[HSE06+D3] ZnAt2 [P42/nmc]: computed smallest direct gap = 2.257 eV
[HSE06] ordered Mg₂Si₀.₅Ge₀.₅O₄ [P3m1]: computed smallest direct gap = 5.917 eV